Tl8RuP7O16F16 (space group Amm2, orthorhombic) by r²SCAN+rVV10 => volumetric mass density 5.25 g/cm³, cohesive energy 4.48 eV/atom
LiSiSe2 (space group P2/c, monoclinic) by r²SCAN+rVV10 => K0 27 GPa
CsAlTaSi2N5 (space group Cm, monoclinic) by DFT (r2SCAN) => enthalpy of formation -1.18 eV/atom
Rb2WS4 (space group P21/m) by HSE06+D3 => magnetic moment per atom 0.00 μB per atom